Calculated properties

hybrid DFT (HSE06) predicts that P substituting for Sb in GaAl5As5Sb [P3m1] (1 in 4) (remark: doubtful: it includes the strain energy of another functional's geometry) has a substitution energy of -1.08 eV.
SevenNet-0 (machine-learned potential) gives ordered MgSe0.5Te0.5 [P4/mmm] an elastic constant C44 of 25.44 GPa, a Poisson's ratio (Hill average) of 0.273, a longitudinal speed of sound in a polycrystal of 4.532 km/s, a transverse speed of sound in a polycrystal of 2.534 km/s and an elastic Debye temperature of 291.5 K.